Computed values

[PET-OMAD-S (machine-learned potential)] orthorhombic CaBiN (Pmmn): lowest optical phonon at the zone centre (negative if imaginary) = 46.00 cm⁻¹
[M05-2X] rhombohedral ordered Sc0.5Ga0.5N (R-3m): theoretical smallest direct gap = 7.496 eV
[HSE06] HP3-silicon disulfide: theoretical smallest direct gap = 4.347 eV
[HSE06] tetragonal BaMn2Sn2 (I4/mmm): lowest optical phonon at the zone centre (negative if imaginary) = 36.62 cm⁻¹
[HSE06] rhombohedral CoPtF6 (R-3), (10-10) biaxial strain, ε∥ = +1.6%, ε⊥ = 0 (remark: doubtful: two programs disagree under PBEsol): theoretical band gap = 3.7 eV
[PBEsol] orthorhombic ordered Ba0.75Sr0.25O (Cmmm) (remark: without LO-TO splitting): top optical phonon = 409 cm-1
[LDA] L12 titanium trialuminide: volume = 15 Å³/atom
[r2SCAN+D3(BJ)] PtSeTe (C2/m): theoretical band gap = 0.0 eV
[PBEsol] LiAuAs2 (C2/m): volume = 20 Å³/atom
[MACE-MPA-0+D3(BJ) (machine-learned potential)] RbK4AuAs2 (R-3m): shear modulus (Hill average) = 6.67 GPa, Young's modulus (Hill average) = 18.13 GPa, elastic constant C11 = 37.90 GPa, elastic constant C12 = 18.02 GPa, elastic constant C13 = 8.14 GPa, elastic constant C33 = 47.70 GPa
[PBEsol] tetragonal Sc2LaCu (P4mm) (remark: doubtful: two programs disagree under PBEsol): net moment = 0.3 μB/atom
[PBEsol] tetragonal MgLaGa2 (P4/mmm): elastic constant C33 = 108.7 GPa, elastic constant C44 = 45.08 GPa, Poisson's ratio (Hill average) = 0.228, longitudinal speed of sound in a polycrystal = 4.405 km/s, transverse speed of sound in a polycrystal = 2.614 km/s, elastic Debye temperature = 305.2 K